Computed values

According to r²SCAN, the (100) surface of Co4Ni5 [I4/mmm] (7.4 Å film) has an avg. NN distance rNN of 2.376 angstrom, a film thickness (nucleus to nucleus) of 6.011 angstrom and a separation of the closest pair of atoms of 2.307 angstrom. At the mBEEF level, tetragonal Mg2Ag2In (100) [P4/mbm] (3.8 Å film) shows a vacuum work function of 4.0 eV. At the TASK level, monoclinic Li4SeO5 (001) [C2/c] (7.8 Å film) shows a CBM depth below vacuum of 1.0 eV. At the EV93 level, tetragonal Ag6GeSO8 [I41/amd] shows a theoretical largest spacing between adjacent energy levels near the Fermi level of 0.625 eV and a theoretical occupied-unoccupied gap of 0.038 eV. According to PET-OMat-S (machine-learned potential), rhombohedral AgCu [R-3m] has a bulk modulus B0 of 106 GPa. According to r²SCAN, Hf substituting for Zr in ScZrF6 [Fm-3m] (1 in 4) (remark: doubtful) has a substitution energy of -0.1 eV. According to LAK, a neutral Si-on-Ge antisite in GeSiC [P-3m1] (24-atom cell) has a N(E) within ~0.4 eV of EF of 0.059 states/eV per atom. At the r2SCAN+SOC level, a neutral rhodium antisite on the vanadium site (site 2 of 4) in cubic V15Rh [Pm-3m] (32-atom cell, Rh-rich) shows a defect formation enthalpy ΔHf of -1.9 eV. According to r2SCAN+D4, a neutral hydrogen interstitial defect in trigonal RbK3Na2As2 [P3m1] (32-atom cell) (remark: doubtful: the moment doesn't fit the electron count, so bands are partly filled on this k-mesh) has a net μ_spin per cell of 0.514 μ_B and a max. atomic spin moment ms of 0.087 μ_B. According to HSE, a copper-on-manganese substitution in tetragonal YMnCrSi2 [I-4m2] (1 in 5) has a substitution energy of 0.2 eV. According to HSE, Pb substituting for Cu (site 1 of 2) in Cu3SbS4 [Pmn21] (1 in 12) has a substitution energy of 1.3 eV. At the r2SCAN+rVV10 level, Mg2VO3 [Immm] shows a max. atomic spin moment ms of 2.270 μ_B. According to HISS, tetragonal YNi2Zn4 (100) [I4/mmm] (9.5 Å film) (remark: doubtful: it includes the strain energy of another functional's geometry) has a γ_surf of 1.2 J/m2. At the HSE level, a neutral lithium monovacancy in monoclinic LiMgCl2Br [P21/m] (30-atom cell) shows a net μ_spin per cell of 1 μ_B. According to vdW-DF2, a neutral palladium monovacancy in tetragonal VPt2Pd [P4/mmm] (32-atom cell) has a N(E) within ~0.4 eV of EF of 1.039 states/eV per atom, a spin polarisation in the vicinity of the Fermi level of 62.18 %, a net μ_spin per cell of 9.496 μ_B and a max. atomic spin moment ms of 1.447 μ_B. According to HISS, the (110) surface of TiCoNiZn [F-43m] (10.2 Å film) (remark: doubtful: it includes the strain energy of another functional's geometry) has a γ_surf of 2.1 J/m2.